With DD-RSH-CAM, we obtain for substitutional Cu on the Si site in 4H-silicon carbide in P6_3mc (Wyckoff 2b site, 4-fold coordinated by C, mean neighbour distance 1.89 Å) a shortest Cu–C separation, defect charge +1 of 2.02 Å, an off-center distance of the Cu dopant, charge state +1 of 0.02 Å, a shortest Cu–C separation, defect charge 0 of 2.01 Å, an off-center distance of the Cu dopant, charge state 0 of 0.01 Å, a shortest Cu–C separation, defect charge -1 of 1.98 Å and an off-center distance of the Cu dopant, charge state -1 of 0.09 Å.